## gas-phase dissociative ionization e⁻ + InMeF(dmp) → InMe(dmp)⁺ + F + 2 e⁻, dmp: 3-dimethylaminopropyl
PBE0-D3(BJ)//ωB97X-D3(BJ) results
remark: not checked against measurements
0 K thermochemical limit for the reaction: 10.17 eV

## the gas-phase dissociative ionization e⁻ + ZrCl4(NMe3) → ZrCl4 + NMe3⁺ + 2 e⁻
PBE0-D3(BJ)//ωB97X-D3(BJ) results
remark: not checked against measurements
0 K thermochemical limit for the reaction: 8.55 eV

## the gas-phase dissociative electron attachment e⁻ + CF3CH2OCF2CHF2 → CHF2CF2OCH2⁻ + CF3, parent molecule: 1,1,2,2-tetrafluoroethyl 2,2,2-trifluoroethyl ether
ωB97M-V//ωB97X-D3(BJ) results
remark: not checked against measurements
0 K thermochemical limit for the reaction: 3.02 eV

## H⁻ + BHI⁺ ion-pair channel of gas-phase BH2I under electron impact
PBE0-D3(BJ)//ωB97X-D3(BJ) results
remark: not checked against measurements
0 K thermochemical limit for the reaction: 11.08 eV

## reaction NiOF(g) + e⁻ → NiF⁺(g) + O(g) + 2e⁻
B2GP-PLYP-D3(BJ)//ωB97X-D3(BJ) results
remark: not checked against measurements
0 K thermochemical limit for the reaction: 13.54 eV

## gas-phase dissociative electron attachment e⁻ + InMe2(SiH3) → InMe(SiH3)⁻ + CH3
CCSD(T)//ωB97X-D3(BJ) results
remark: not checked against measurements
0 K thermochemical limit for the reaction: 0.98 eV

## reaction WCl4Br(g) + e⁻ → WCl4⁺(g) + Br(g) + 2e⁻
B2GP-PLYP-D3(BJ)//ωB97X-D3(BJ) results
remark: not checked against measurements
0 K thermochemical limit for the reaction: 10.31 eV

## gas-phase dissociative electron attachment e⁻ + BMeBr → BMe + Br⁻
CCSD(T)//ωB97X-D3(BJ) results
remark: not checked against measurements
0 K thermochemical limit for the reaction: -0.12 eV

## formation of [InCl2]⁻ together with rearranged [OCH2CF3]⁺ by electron impact on InCl2(OCH2CF3)(g)
PBE0-D3(BJ)//ωB97X-D3(BJ) results
remark: not checked against measurements
0 K thermochemical limit for the reaction: 7.63 eV

## ion-pair dissociation of gaseous VS into V⁺ and S⁻ by electron impact
B2GP-PLYP-D3(BJ)//ωB97X-D3(BJ) results
remark: not checked against measurements
0 K thermochemical limit for the reaction: 8.80 eV

## reaction TaOBr2(g) + e⁻ → TaBr2(g) + O⁻(g)
ωB97M-V//ωB97X-D3(BJ) results
remark: not checked against measurements; a ground state's spin is unsure
0 K thermochemical limit for the reaction: 6.59 eV

## gas-phase dissociative ionization e⁻ + Si(nBu)F3 → Si(nBu)F2⁺ + F + 2 e⁻
ωB97M-V//ωB97X-D3(BJ) results
remark: not checked against measurements
0 K thermochemical limit for the reaction: 13.91 eV